Formula & Symmetry & System & Method & Remark & Result \\
\hline
KZn2I5 & C2 & - & SCAN & - & computed smallest valence-to-conduction band gap at the same k-point 3.381 eV \\
KMgBiI6 & P312 & +0.5% biaxial strain in the (0001) plane & r2SCAN & - & computed smallest valence-to-conduction band gap at the same k-point 3.166 eV \\
LiYTi2O6 & R3 & - & HSE06 & - & computed smallest valence-to-conduction band gap at the same k-point 4.873 eV \\
GaAsS4 & I-4 & - & HISS+SOC & - & computed smallest valence-to-conduction band gap at the same k-point 3.976 eV; isotropic shear modulus μ (Hill approximation) 15.96 GPa; modulus of elasticity (Hill average) 38.85 GPa; elastic modulus C11 42.16 GPa; elastic modulus C12 0.08 GPa; elastic modulus C13 23.42 GPa \\
Sr3VN3 & Cmcm & on the lattice of Sr3NbN3 & vdW-DF2 & - & computed smallest valence-to-conduction band gap at the same k-point 1.125 eV \\
SiCN2 & Pmn21 & - & LDA & - & computed smallest valence-to-conduction band gap at the same k-point 2.356 eV \\
Cs3Cu2I & P4/mmm & - & HSE06 & doubtful: the gap is so narrow that the bands may be crossed or inverted & computed smallest valence-to-conduction band gap at the same k-point 1.099 eV \\
C3H5N9 & P-1 & at 4.5 GPa & HSE06+D3(BJ) & - & computed smallest valence-to-conduction band gap at the same k-point 4.351 eV \\
GaSCl & P3m1 & - & PBEsol+D3(BJ) & - & computed smallest valence-to-conduction band gap at the same k-point 2.321 eV \\
C9H6FNO3Te & P-1 & - & HSE06+D3 & - & computed smallest valence-to-conduction band gap at the same k-point 2.608 eV \\
GaAl4As5 & I-4m2 & - & vdW-DF-C09 & - & computed smallest valence-to-conduction band gap at the same k-point 1.494 eV \\
Cd3Zn2Se3Te2 & Cm & -2.25% uniaxial strain along [100] & GW (G0W0 from PBEsol) & - & computed smallest valence-to-conduction band gap at the same k-point 1.200 eV \\
C4F6 & R-3m & +3% biaxial strain in the (0001) plane, other dimensions held & HISS & - & computed smallest valence-to-conduction band gap at the same k-point 8.552 eV \\
SbAs3Te6 & P21/m & - & HSE06 & - & computed smallest valence-to-conduction band gap at the same k-point 0.843 eV \\
Ag2ZnBr4 & Aem2 & - & HSE06 & - & computed smallest valence-to-conduction band gap at the same k-point 2.643 eV \\
Al7PAs2Sb4 & R3m & at 2 GPa & HSE06 & - & computed smallest valence-to-conduction band gap at the same k-point 1.121 eV; harmonic mean of the directional hole effective masses 0.288 m_e \\